Computed values

Within r2SCAN, an ordered substitutional alloy with Ge occupying 1/8 of the Si sites in silicon [Fd-3m] (neutral Si7Ge cell of symmetry P-43m, in shear on (111) along [11-2], other stresses relaxed) is found to have an interatomic distance of the most elongated Si-Ge neighbor pair at 38.5% applied shear strain of 2.480 angstrom, an interatomic distance of the most elongated Si-Ge neighbor pair at 42% applied shear strain of 2.493 angstrom and an interatomic distance of the most elongated Si-Ge neighbor pair at 45.5% applied shear strain of 2.500 angstrom.